DFT results

A vacancy of Si next to a vacancy of Si in diamond cubic Si (space group Fd-3m) (charge -1, spin 1/2, about Cs symmetry, nucleus: Si with 3 Si at 2.37 to 2.44 Å, 4.36 Å from the atom with the most spin, mean of 2 alike) was studied in DD-PBE0 on HSE06 geometries (remark: the ground state is unsure; may not be the lowest state of this charge; may be spin-contaminated; not the lowest state that a search found), where its net spin on the atom (in its Voronoi cell) equals 0.066 electrons.
Within r2SCAN on HSE06 geometries, interstitial W in 4H-SiC (space group P63mc) (4H polytype, charge +1, spin 1/2, about C3v symmetry, nucleus: Si with 4 C at 1.83 to 1.88 Å, 3.99 Å from the atom with the most spin, mean of 3 alike) is found to have a net spin on the atom (in its Voronoi cell) of 0.007 electrons.
A P-on-N substitution (P$_{\mathrm{N}}$) in beta-Si$_3$N$_4$ (charge +1, spin 1/2, on the N site with 3 Si at a mean 1.73 Å, about C3h symmetry, nucleus: Si with 4 N at 1.72 to 1.73 Å, 4.38 Å from the atom with the most spin, mean of 6 alike) was studied in PBEsol on HSE06 geometries (remark: this charge is never the stable one), where its net spin on the atom (in its Voronoi cell) equals 0.001 electrons.
A defect pair of a Ti-on-Hf substitution and the O vacancy (Ti$_{\mathrm{Hf}}$–V$_{\mathrm{O}}$) in monoclinic HfO$_2$ (charge +1, spin 1/2, on the O site with 3 Hf at a mean 2.08 Å, about C1 symmetry, nucleus: Hf with 7 O at 2.06 to 2.27 Å, 3.32 Å from the atom with the most spin) was studied in r2SCAN on HSE06 geometries, where its net spin on the atom (in its Voronoi cell) equals 0.004 electrons.
A defect pair of a P-on-Si substitution and the Si vacancy (P$_{\mathrm{Si}}$–V$_{\mathrm{Si}}$) in alpha-quartz SiO$_2$ (charge 0, spin 1/2, about C1 symmetry, nucleus: Si with 4 O at 1.60 to 1.69 Å, 2.44 Å from the atom with the most spin) was studied in r2SCAN on HSE06 geometries, where its net spin on the atom (in its Voronoi cell) equals 0.005 electrons.